First-principles data

Crystal	Space group	Functional	Result
In5GaSe6	Cm	HSE06+D3	computed E_gap 1.27 eV
tetragonal WMn₂Ge	No. 123	DFT-LDA	cell volume per atom 12.1 Å3/atom